When rhombohedral RaGa2Br6 in R3 is calculated with rev-vdW-DF2 (remark: doubtful: it includes the strain energy of another functional's geometry), the formation energy is -1.4 eV/atom. When Ta2NiRh3 in C2 is calculated with optPBE-vdW, the formation energy is -0.4 eV/atom. When orthorhombic Ni3Cu5 in Cmmm is calculated with hybrid DFT (HSE06), the formation energy is 0.1 eV/atom. When triclinic ordered LiAl0.5Ga0.5Te0.5Se1.5 in P1 is calculated with PET-OMat-S (machine-learned potential), the formation energy is -0.9 eV/atom. When orthorhombic MgLaNiAl in Cmc2_1 is calculated with hybrid DFT (HSE06) (remark: doubtful: it includes the strain energy of another functional's geometry), the formation energy is -0.5 eV/atom. When Ca3YHf2As6 in C2/m is calculated with MS0 (remark: doubtful: it includes the strain energy of another functional's geometry), the formation energy is -1.2 eV/atom. We ran DFT (PBEsol) on rhombohedral Ti7C2N5 in R-3m and found that its formation energy is -1.7 eV/atom. We ran DFT (LDA) on rhombohedral ordered BaSe0.5Te0.5 in R-3m (remark: doubtful: it includes the strain energy of another functional's geometry) and found that its formation energy is -1.9 eV/atom. When orthorhombic Mn2CoNi3Au2N in Fmm2 is calculated with hybrid DFT (HSE06) (remark: doubtful: it includes the strain energy of another functional's geometry), the formation energy is -0.1 eV/atom. We ran PET-OMAD-S (machine-learned potential) on monoclinic Ga4Al2As3P3 in C2 and found that its formation energy is -0.4 eV/atom. We ran hybrid DFT (HSE06) on Au13Cu2 in P-1 (remark: doubtful: it includes the strain energy of another functional's geometry) and found that its formation energy is 0.0 eV/atom. We ran WC on monoclinic YBiMo2N6 in C2/c (remark: doubtful: it includes the strain energy of another functional's geometry) and found that its formation energy is -0.5 eV/atom. When Co3Pd2 in P63/mmc is calculated with DFT (LDA), the formation energy is 0.1 eV/atom. When rhombohedral Na3WO3F3 in R3 is calculated with WC (remark: doubtful: it includes the strain energy of another functional's geometry), the formation energy is -2.5 eV/atom. We ran r2SCAN+rVV10 on rhombohedral ordered Mg0.4Cd0.6Se0.6Te0.4 in R3m and found that its formation energy is -0.9 eV/atom. When Y4CoNi2Ga in Pmm2 is calculated with hybrid DFT (HSE06) (remark: doubtful: it includes the strain energy of another functional's geometry), the formation energy is -0.3 eV/atom.